SnF4(001) surface, reaction Sn* + pyridine(g) → Sn(py)* (py = pyridine) at a top Sn atom (originally bonded to 6 F), 1.65 nm² cell
functional: RPBE//r2SCAN+rVV10
remark: not checked against measurements
reaction energy ΔE for taking up the ligand: -1.28 eV

AgCl(100), reaction Ag* + Cl* + CH4(g) → Ag(CH3)* + HCl(g) at a top Ag atom (originally bonded to 4 Cl), 1.81 nm² cell
functional: HSE06-D3(BJ)//r2SCAN+rVV10
remark: not checked against measurements; includes a rearrangement of the surface; the whole slab distorted, so it may not be the real surface
reaction energy ΔE for taking up the ligand: 2.14 eV

fluorine-terminated m-HfO2(-111) with a F surface density of 18.3 nm⁻², reaction HfBr2* + F* + HBr(g) → HfBr3* + HF(g) at a top Hf atom (originally bonded to already come out onto the surface, 6.3 Å from its site, and has 6 F), in a rebuilt form of the surface, 1.31 nm² cell
functional: ωB97M-V//r2SCAN+rVV10
remark: not checked against measurements; the surface has many rebuilt forms, and lower ones may exist; the surface is metastable, as it has a lower form
reaction energy ΔE for taking up the ligand: 0.27 eV

GaF3(01-12) with a single extra GaF3 formula unit, reaction Ga* + F* + Hacac(g) → Ga(acac)* + HF(g) at the added Ga atom (originally bonded to 6 F), 2.01 nm² cell
functional: r2SCAN+rVV10
remark: not checked against measurements
reaction energy ΔE for taking up the ligand: -0.90 eV

ZnF2(110) with a single extra ZnF2 formula unit, reaction Zn* + F* + Hacac(g) → Zn(acac)* + HF(g) at the added Zn atom (originally bonded to 5 F), 1.65 nm² cell
functional: ωB97M-V//r2SCAN+rVV10
remark: not checked against measurements
reaction energy ΔE for taking up the ligand: -0.98 eV

low-cristobalite SiO2(101) with 4.9 F per nm², reaction Si* + F* + Hacnac(g) → Si(acnac)* + HF(g) (acnac = 4-iminopent-2-en-2-olate) at a top Si atom (originally bonded to 3 O and 1 F), 1.63 nm² cell
functional: RPBE//r2SCAN+rVV10
remark: not checked against measurements
reaction energy ΔE for taking up the ligand: 1.01 eV

MgF2(110) surface, reaction Mg* + NH3(g) → Mg(NH3)* at a top Mg atom (originally bonded to 5 F), 1.58 nm² cell
functional: HSE06-D3(BJ)//r2SCAN+rVV10
remark: not checked against measurements
reaction energy ΔE for taking up the ligand: -1.37 eV

(010) surface of fluorinated β-Ga2O3, 11.6 F atoms/nm², reaction Ga* + F* + SiI4(g) → GaI* + SiFI3(g) at a top Ga atom (originally bonded to 3 F and 2 O), 1.37 nm² cell
functional: ωB97M-V//r2SCAN+rVV10
remark: not checked against measurements; the surface is metastable, as it has a lower form
reaction energy ΔE for taking up the ligand: -1.29 eV

CuCl2(001) surface, reaction Cu(C2H5)* + Cl* + C2H6(g) → Cu(C2H5)2* + HCl(g) at a top Cu atom (originally bonded to 4 Cl), 1.67 nm² cell
functional: rev-vdW-DF2//r2SCAN+rVV10
remark: not checked against measurements; a lower magnetic state may exist; a state may be metastable; an electron also moves, which the equation doesn't show; its electronic state is in doubt
reaction energy ΔE for taking up the ligand: 1.39 eV

bare amorphous HfO2, reaction Hf* + CH3COOH(g) → Hf(CH3COO)* + H* (on O) at a top Hf atom (originally bonded to 5 O), 1.19 nm² cell
functional: RPBE//r2SCAN+rVV10
remark: not checked against measurements; one patch of a glass that a learned potential made
reaction energy ΔE for taking up the ligand: -1.34 eV

β-ZrF4(100) slab, reaction ZrH3* + F* + SiH4(g) → ZrH4* + SiH3F(g) at a top Zr atom (originally bonded to 6 F), 1.54 nm² cell
functional: rev-vdW-DF2//r2SCAN+rVV10
remark: not checked against measurements
reaction energy ΔE for taking up the ligand: 1.07 eV

amorphous form of HfF4, reaction Hf* + F* + HI(g) → HfI* + HF(g) at a top Hf atom (originally bonded to 6 F), 1.39 nm² cell
functional: HSE06-D3(BJ)//r2SCAN+rVV10
remark: not checked against measurements; one site of one small amorphous model
reaction energy ΔE for taking up the ligand: 0.15 eV

adatom on Cu(111), reaction CuCl2(PMe3)* + PMe3(g) → CuCl2(PMe3)2* at the added Cu atom (originally bonded to 3 Cu), 1.37 nm² cell
functional: RPBE//r2SCAN+rVV10
remark: not checked against measurements; a ligand lies nearer to the terrace than to the adatom; a state may be metastable
reaction energy ΔE for taking up the ligand: -0.06 eV

amorphous Al2O3 with 7.2×10¹⁴ F atoms/cm², reaction AlBr* + F* + HBr(g) → AlBr2* + HF(g) at a top Al atom (originally bonded to 2 O and 2 F), 1.11 nm² cell
functional: rev-vdW-DF2//r2SCAN+rVV10
remark: not checked against measurements; a state may be metastable; one patch of a glass that a learned potential made; the surface is metastable, as it has a lower form
reaction energy ΔE for taking up the ligand: 0.34 eV

five-coordinate site of α-AlF3(01-12), reaction AlCl2* + F* + SiCl4(g) → AlCl3* + SiFCl3(g) at a top Al atom (originally bonded to 5 F), 1.92 nm² cell
functional: HSE06-D3(BJ)//r2SCAN+rVV10
remark: not checked against measurements; a state may be metastable
reaction energy ΔE for taking up the ligand: 1.05 eV

NiCl2(10-14) surface, reaction Ni* + pyridine(g) → Ni(py)* (py = pyridine) at a top Ni atom (originally bonded to 5 Cl), 1.44 nm² cell
functional: HSE06-D3(BJ)//r2SCAN+rVV10
remark: not checked against measurements
reaction energy ΔE for taking up the ligand: -1.35 eV

LaF3(0001) surface, reaction La* + NH3(g) → La(NH3)* at a top La atom (originally bonded to 9 F), 1.33 nm² cell
functional: r2SCAN+rVV10
remark: not checked against measurements
reaction energy ΔE for taking up the ligand: -0.94 eV

β-ZrF4(-111) slab, reaction Zr* + NH3(g) → Zr(NH3)* at a top Zr atom (originally bonded to 6 F), 1.80 nm² cell
functional: ωB97M-V//r2SCAN+rVV10
remark: not checked against measurements; a state may be metastable
reaction energy ΔE for taking up the ligand: -1.22 eV

anatase TiO2(101) covered with 10.3 F per nm², reaction Ti(acac)2* + F* + Hacac(g) → Ti(acac)3* + HF(g) at a top Ti atom (originally bonded to 4 O and 2 F), 1.16 nm² cell
functional: HSE06-D3(BJ)//r2SCAN+rVV10
remark: not checked against measurements; a state may be metastable; crowded by its periodic images
reaction energy ΔE for taking up the ligand: 0.72 eV

clean m-ZrO2(-111), reaction Zr* + HCOOH(g) → Zr(HCOO)* + H* (on O) at a top Zr atom (originally bonded to 6 O), 1.33 nm² cell
functional: r2SCAN+rVV10
remark: not checked against measurements
reaction energy ΔE for taking up the ligand: -2.76 eV

LiF(100) surface, reaction Li* + F* + Zn(C2H5)2(g) → Li(C2H5)* + ZnF(C2H5)(g) at a top Li atom (originally bonded to 5 F), 1.18 nm² cell
functional: r2SCAN+rVV10
remark: not checked against measurements
reaction energy ΔE for taking up the ligand: 2.53 eV

clean In2O3(111) slab with the bixbyite structure, reaction In* + iPrOH(g) → In(OiPr)* + H* (on O) at a top In atom (originally bonded to 5 O), 1.78 nm² cell
functional: HSE06-D3(BJ)//r2SCAN+rVV10
remark: not checked against measurements; a state may be metastable
reaction energy ΔE for taking up the ligand: -0.83 eV

bare NiO(100), reaction Ni* + Hacnac(g) → Ni(acnac)* + H* (on O) (acnac = 4-iminopent-2-en-2-olate) at a top Ni atom (originally bonded to 5 O), 1.38 nm² cell
functional: rev-vdW-DF2//r2SCAN+rVV10
remark: not checked against measurements
reaction energy ΔE for taking up the ligand: -0.93 eV

F-terminated bixbyite Y2O3(111) (3.1 F nm⁻²), reaction YCl2* + F* + SiCl4(g) → YCl3* + SiFCl3(g) at a top Y atom (originally bonded to 3 O and 3 F), 1.94 nm² cell
functional: RPBE//r2SCAN+rVV10
remark: not checked against measurements; a state may be metastable
reaction energy ΔE for taking up the ligand: -0.17 eV